DFT-r2SCAN gives interstitial Zn near the interface of amorphous SiO2 on amorphous InGaZnO4 (model 2) (0.7 Å into the amorphous SiO2 from interface 1, bonded to 4 O at charge +2, bonded to 4 O at charge 0) (remark: one site in one model; a metastable level in HSE06; includes a wider rearrangement of the stack; not converged with the cell's size; the same calculation in HSE06 missed its lab check) an E(+1/0) − E_V, with E_V of amorphous InGaZnO4 of 1.15 eV.